| Formula | Space group | System | Theory | Electronic DOS in a window of about ±0.2 eV centered on the Fermi energy [states/eV per atom] |
|---|---|---|---|---|
| ZrCoNiSn | F-43m | (110) surface, 8.8 Å film | r2SCAN | 0.736 |